Calculated properties

At the HSE06@PBE level, ordered In0.5Al0.5N in Pna2_1 shows a theoretical band gap of 2.7 eV. Measurements on In0.5Al0.5N (alloy, wurtzite, P63mc) find an optical gap of 2.56 eV (film, sputtered on sapphire, degenerate n-type 10^20-10^21 cm-3, Burstein-Moss shifted).
According to PBEsol, the PdAg3(100) surface in I4/mmm (4.1 Å film) has a theoretical band gap of 0.0 eV.